- *SiH4 + *F → *SiH3 + *HF on Mo(111): harmonic transition-state theory on r2SCAN+rVV10//rev-vdW-DF2 (remark: the same calculation in rev-vdW-DF2 missed its lab check on barriers; the barrier may be far too high, as the path may not begin at the reactant's lowest pose; probably too high; only an estimate, as no saddle converged) common logarithm of the rate constant of the forward reaction in s⁻¹ per site, at 200 °C and unit coverages 8.3, common logarithm of the rate constant of the forward reaction in s⁻¹ per site, at 300 °C and unit coverages 9.1, common logarithm of the rate constant of the forward reaction in s⁻¹ per site, at 400 °C and unit coverages 9.6, common logarithm of the rate constant of the back reaction in s⁻¹ per site, at 300 °C and unit coverages 6.0
- reaction Ir(acac)(CO)2* + O* → Ir(CO)2* + CH3C(O)2CHC(CH3)O* on Ir(211), acac: acetylacetonate: harmonic transition-state theory on r2SCAN+rVV10//rev-vdW-DF2 (remark: the same calculation in rev-vdW-DF2 missed its lab check on barriers; the saddle is only one stage's, and another may be higher; DFT didn't follow the whole path; the saddle is mainly another motion than the bond's breaking) common logarithm of the rate constant of the forward reaction in s⁻¹ per site, at 200 °C and unit coverages -14.8, common logarithm of the rate constant of the forward reaction in s⁻¹ per site, at 300 °C and unit coverages -10.3, common logarithm of the rate constant of the forward reaction in s⁻¹ per site, at 400 °C and unit coverages -7.1, common logarithm of the rate constant of the back reaction in s⁻¹ per site, at 300 °C and unit coverages -3.7
- dissociation of adsorbed PF2 into adsorbed PF and F on the Al/Ni-terminated NiAl(110) surface: harmonic transition-state theory on rev-vdW-DF2 (remark: this method missed its lab check on barriers) 200 °C forward rate constant, log10(k/s⁻¹) 11.5, 300 °C forward rate constant, log10(k/s⁻¹) 11.6, 400 °C forward rate constant, log10(k/s⁻¹) 11.7, common logarithm of the rate constant of the back reaction in s⁻¹ per site, at 300 °C and unit coverages 4.2
- reaction NH3* → NH2* + H* on Ru(0001) precovered with 1.3 chd per nm², 1.59 nm² cell, chd: 1,3-cyclohexadiene: harmonic transition-state theory on r2SCAN+rVV10//rev-vdW-DF2 (remark: the same calculation in rev-vdW-DF2 missed its lab check on clean surfaces' barriers; the search may have missed a lower arrangement of the layer) 200 °C forward rate constant, log10(k/s⁻¹) 2.0, 300 °C forward rate constant, log10(k/s⁻¹) 3.9, 400 °C forward rate constant, log10(k/s⁻¹) 5.3, common logarithm of the rate constant of the back reaction in s⁻¹ per site, at 300 °C and unit coverages 1.2
- the reaction SiH2N(CH3)2* → SiHN(CH3)2* + H* on Ni/Si-terminated NiSi(111): harmonic transition-state theory on optB88-vdW//rev-vdW-DF2 (remark: the same calculation in rev-vdW-DF2 missed its lab check on barriers; the surface itself rearranges) 200 °C forward rate constant, log10(k/s⁻¹) 5.0, 300 °C forward rate constant, log10(k/s⁻¹) 6.3, 400 °C forward rate constant, log10(k/s⁻¹) 7.3, common logarithm of the rate constant of the back reaction in s⁻¹ per site, at 300 °C and unit coverages 3.1
- decomposition of surface-bound CH3CNCH3 to surface-bound CH3NCCH2 and hydrogen adatom on Cu(111): harmonic transition-state theory on rev-vdW-DF2 (remark: this method missed its lab check on barriers) 200 °C forward rate constant, log10(k/s⁻¹) -2.2, 300 °C forward rate constant, log10(k/s⁻¹) 0.3, 400 °C forward rate constant, log10(k/s⁻¹) 2.0, common logarithm of the rate constant of the back reaction in s⁻¹ per site, at 300 °C and unit coverages 7.3
- the reaction SiHF* → SiH* + F* on Si-terminated Mo3Si(110): harmonic transition-state theory on optB88-vdW//rev-vdW-DF2 (remark: the same calculation in rev-vdW-DF2 missed its lab check on barriers) 200 °C forward rate constant, log10(k/s⁻¹) 5.7, 300 °C forward rate constant, log10(k/s⁻¹) 7.0, 400 °C forward rate constant, log10(k/s⁻¹) 7.8, common logarithm of the rate constant of the back reaction in s⁻¹ per site, at 300 °C and unit coverages 7.7
- reaction Rh(acac)(cod)* → Rh(CH3C(O)CHC(CH2)O)(cod)* + H* on Rh(111) precovered with 2.5 CH3 per nm², 1.57 nm² cell, acac: acetylacetonate, cod: 1,5-cyclooctadiene: harmonic transition-state theory on RPBE//rev-vdW-DF2 (remark: the layer rearranges into a higher form than its reference, and a lower one may exist; the search may have missed a lower arrangement of the layer; may be too fast, as any rise to the separated fragments isn't counted; the reactant is unbound in this method, so this means little) 200 °C forward rate constant, log10(k/s⁻¹) 7.8, 300 °C forward rate constant, log10(k/s⁻¹) 8.7, 400 °C forward rate constant, log10(k/s⁻¹) 9.3
- decomposition of surface-bound CH2OH to surface-bound CHOH and hydrogen adatom on Co(0001): harmonic transition-state theory on rev-vdW-DF2 (remark: this method missed its lab check on barriers) 200 °C forward rate constant, log10(k/s⁻¹) 10.2, 300 °C forward rate constant, log10(k/s⁻¹) 10.8, 400 °C forward rate constant, log10(k/s⁻¹) 11.2, common logarithm of the rate constant of the back reaction in s⁻¹ per site, at 300 °C and unit coverages 7.1
- surface reaction Ta(HCl)(NH)Cl* → Ta(NH)Cl* + HCl* on the N termination of ε-phase TaN(10-11): harmonic transition-state theory on optB88-vdW//rev-vdW-DF2 (remark: the same calculation in rev-vdW-DF2 missed its lab check on barriers; only an estimate, as no saddle converged; a reactant or product has no intact minimum) 200 °C forward rate constant, log10(k/s⁻¹) 8.8, 300 °C forward rate constant, log10(k/s⁻¹) 9.5, 400 °C forward rate constant, log10(k/s⁻¹) 10.0
- dissociation of adsorbed IrCl2 into adsorbed IrCl and Cl on the Al/Ir-terminated IrAl(110) surface: harmonic transition-state theory on r2SCAN+rVV10//rev-vdW-DF2 (remark: the same calculation in rev-vdW-DF2 missed its lab check on barriers; only an estimate, as no saddle converged) 200 °C forward rate constant, log10(k/s⁻¹) 8.4, 300 °C forward rate constant, log10(k/s⁻¹) 9.3, 400 °C forward rate constant, log10(k/s⁻¹) 9.8, common logarithm of the rate constant of the back reaction in s⁻¹ per site, at 300 °C and unit coverages 9.2
- the reaction Co(iPr-dad)* → Co* + iPr-dad* on Co/Si-terminated CoSi(100), iPr-dad: 1,4-diisopropyl-1,4-diazabutadiene: harmonic transition-state theory on rev-vdW-DF2 (remark: this method missed its lab check on barriers; the barrier may be too low, as DFT didn't follow the whole path; a much lower path may exist) 200 °C forward rate constant, log10(k/s⁻¹) -5.5, 300 °C forward rate constant, log10(k/s⁻¹) -2.2, 400 °C forward rate constant, log10(k/s⁻¹) 0.1, common logarithm of the rate constant of the back reaction in s⁻¹ per site, at 300 °C and unit coverages 3.8
- the reaction CHCHCHCHCHCH* → CHCHCHCHCHC* + H* on Al-terminated γ-TiAl(110): harmonic transition-state theory on RPBE//rev-vdW-DF2 200 °C forward rate constant, log10(k/s⁻¹) 7.7, 300 °C forward rate constant, log10(k/s⁻¹) 8.6, 400 °C forward rate constant, log10(k/s⁻¹) 9.3, common logarithm of the rate constant of the back reaction in s⁻¹ per site, at 300 °C and unit coverages 3.2
- splitting of chemisorbed CCCC(CF2)O into adsorbed CCCC(CF)O and a fluorine adatom on Al-terminated θ-CuAl2(001): harmonic transition-state theory on RPBE//rev-vdW-DF2 200 °C forward rate constant, log10(k/s⁻¹) 7.3, 300 °C forward rate constant, log10(k/s⁻¹) 8.3, 400 °C forward rate constant, log10(k/s⁻¹) 9.0
- the reaction SiH3Cl* → SiH2Cl* + H* on Si-terminated tetragonal MoSi2(112) precovered with 12.1 O per nm², 1.24 nm² cell: harmonic transition-state theory on r2SCAN+rVV10//rev-vdW-DF2 (remark: the same calculation in rev-vdW-DF2 missed its lab check on clean surfaces' barriers; the surface itself rearranges; the layer has a lower arrangement that the search missed; may include a further rebuilding of the surface) 200 °C forward rate constant, log10(k/s⁻¹) -3.1, 300 °C forward rate constant, log10(k/s⁻¹) -0.4, 400 °C forward rate constant, log10(k/s⁻¹) 1.6, common logarithm of the rate constant of the back reaction in s⁻¹ per site, at 300 °C and unit coverages -2.7
- reaction Co(Cp)* → Co* + (Cp)* on Al/Co-terminated CoAl(110): harmonic transition-state theory on optB88-vdW//rev-vdW-DF2 (remark: the same calculation in rev-vdW-DF2 missed its lab check on barriers; a much lower path may exist; DFT didn't follow the whole path) 200 °C forward rate constant, log10(k/s⁻¹) -1.6, 300 °C forward rate constant, log10(k/s⁻¹) 0.9, 400 °C forward rate constant, log10(k/s⁻¹) 2.6
- reaction cyclo[CH(SiH3)CHCHCHCH]* → cyclo[CH(SiH2)CHCHCHCH]* + H* on Si-terminated NiSi2(111): harmonic transition-state theory on optB88-vdW//rev-vdW-DF2 (remark: the same calculation in rev-vdW-DF2 missed its lab check on barriers) 200 °C forward rate constant, log10(k/s⁻¹) -3.9, 300 °C forward rate constant, log10(k/s⁻¹) -1.1, 400 °C forward rate constant, log10(k/s⁻¹) 0.9, common logarithm of the rate constant of the back reaction in s⁻¹ per site, at 300 °C and unit coverages -4.4, log₁₀ of the surface reaction probability per collision from the gas phase at 300 °C -7.9
- reaction Mo(N(CH3)2)4(NH2)* → Mo(N(CH3)2)3(NH2)* + N(CH3)2* on Mo/N-terminated β-Mo2N(001): harmonic transition-state theory on r2SCAN+rVV10//rev-vdW-DF2 (remark: the same calculation in rev-vdW-DF2 missed its lab check on barriers; may include the slab's own magnetism) 200 °C forward rate constant, log10(k/s⁻¹) 10.1, 300 °C forward rate constant, log10(k/s⁻¹) 10.6, 400 °C forward rate constant, log10(k/s⁻¹) 10.9, common logarithm of the rate constant of the back reaction in s⁻¹ per site, at 300 °C and unit coverages 4.3
- splitting of cyclo[CH(SiH3)CHCHCHCH]* into cyclopentadienyl* and SiH3* on C54-type TiSi2(111) with Si termination: harmonic transition-state theory on optB88-vdW//rev-vdW-DF2 (remark: the same calculation in rev-vdW-DF2 missed its lab check on barriers) 200 °C forward rate constant, log10(k/s⁻¹) 7.1, 300 °C forward rate constant, log10(k/s⁻¹) 8.0, 400 °C forward rate constant, log10(k/s⁻¹) 8.6, log₁₀ of the surface reaction probability per collision from the gas phase at 300 °C -3.6
- splitting of adsorbed SiBr2Cl into adsorbed SiBrCl and one bromine adatom on the silicon-terminated (210) face of TiSi (axis lengths b < c < a): harmonic transition-state theory on rev-vdW-DF2 (remark: this method missed its lab check on barriers) 200 °C forward rate constant, log10(k/s⁻¹) 11.8, 300 °C forward rate constant, log10(k/s⁻¹) 12.0, 400 °C forward rate constant, log10(k/s⁻¹) 12.1, common logarithm of the rate constant of the back reaction in s⁻¹ per site, at 300 °C and unit coverages 10.4